Task: estimate the rev-vdW-DF2 result for the reaction AlHF* → AlH* + F* on Ir(111).
Answer: length of the breaking Al-F bond in the transition state 2.85 Å, magnitude of the imaginary frequency at the transition state in the rigid-slab approximation 17 1/cm, q_Bader(ads) at the TS 0.67 e and change in forward activation energy on including zero-point energy -0.03 eV

Q: What does rev-vdW-DF2 give for the breakup of surface-bound Al(CH3CH(CH2)CH3)F2 into surface-bound Al(CH3CH(CH2)CH3)F and one F adatom on aluminum-terminated gamma-TiAl(110)?
A: The length of the breaking Al-F bond in the transition state is 3.30 Å, the magnitude of the imaginary frequency at the transition state in the rigid-slab approximation is 117 1/cm, the q_Bader(ads) at the TS is -1.52 e and the change in forward activation energy on including zero-point energy is -0.03 eV.

Task: estimate the rev-vdW-DF2 result for cleavage of fluorine from surface-bound Al(C2H5)2F, with Al(C2H5)2 and F both staying adsorbed, on RuAl(100) terminated by aluminum.
Answer: length of the breaking Al-F bond in the transition state 3.26 Å, magnitude of the imaginary frequency at the transition state in the rigid-slab approximation 88 1/cm, q_Bader(ads) at the TS -0.56 e and change in forward activation energy on including zero-point energy -0.04 eV

Task: estimate the rev-vdW-DF2 result for Al(CH3)F* dissociation to Al(CH3)* + F* at the (211) surface of rhodium.
Answer: length of the breaking Al-F bond in the transition state 2.56 Å, magnitude of the imaginary frequency at the transition state in the rigid-slab approximation 162 1/cm, q_Bader(ads) at the TS 0.66 e and change in forward activation energy on including zero-point energy -0.02 eV